Within r²SCAN, Ca3F7 (C2/m) is found to have a F$_{vib}$(50 K) of 45 meV per atom, a F$_{vib}$(100 K) of 43 meV per atom, a F$_{vib}$(200 K) of 31 meV per atom, a F$_{vib}$(298 K) of 9 meV per atom, a F$_{vib}$(600 K) of -97 meV per atom and a F$_{vib}$(1000 K) of -297 meV per atom.

UBa2Li2S5 (C2/m, monoclinic) was studied in r²SCAN, where its F$_{vib}$(50 K) equals 36 meV per atom, its F$_{vib}$(100 K) equals 32 meV per atom, its F$_{vib}$(200 K) equals 14 meV per atom, its F$_{vib}$(298 K) equals -14 meV per atom, its F$_{vib}$(600 K) equals -142 meV per atom and its F$_{vib}$(1000 K) equals -370 meV per atom.

Ca$_{2}$SnO$_{4}$ (Imma, orthorhombic) was studied in r²SCAN, where its F$_{vib}$(50 K) equals 61 meV per atom, its F$_{vib}$(100 K) equals 60 meV per atom, its F$_{vib}$(200 K) equals 52 meV per atom, its F$_{vib}$(298 K) equals 36 meV per atom, its F$_{vib}$(600 K) equals -51 meV per atom and its F$_{vib}$(1000 K) equals -222 meV per atom.

Within r²SCAN, Al$_{2}$AsP (P$\bar{4}$m2, tetragonal) is found to have a F$_{vib}$(50 K) of 51 meV per atom, a F$_{vib}$(100 K) of 49 meV per atom, a F$_{vib}$(200 K) of 38 meV per atom, a F$_{vib}$(298 K) of 18 meV per atom, a F$_{vib}$(600 K) of -83 meV per atom and a F$_{vib}$(1000 K) of -274 meV per atom.